Compound  Space group  System  Method  Remark  Principal ¹¹B hyperfine coupling constant of smallest magnitude [MHz]  Intermediate-magnitude principal value of the ¹¹B hyperfine tensor [MHz]  Largest-magnitude principal value of the ¹¹B hyperfine tensor [MHz]  Core-polarization correction to the ¹¹B Fermi-contact hyperfine coupling [MHz]
BN (boron nitride)  F4̄3m  vanadium substituting for B, charge -1, spin 3/2, about C3v symmetry, nucleus: B with 4 N at 1.51 to 1.59 Å, 2.6 Å from the atom with the most spin, mean of 6 alike  HSE06  in a test radical the isotropic part was over 25% off the all-electron value  4.01  4.28  7.31  -0.34